Simulation summary

crystal; method; remark; activation barrier relative to the adsorbed reactant [eV]
the reaction SiICH2CHCH2* → CH2CHCH2* + SiI* on Si-terminated CoSi2(111); r2SCAN+rVV10//rev-vdW-DF2; the same calculation in rev-vdW-DF2 missed its lab check; 1.32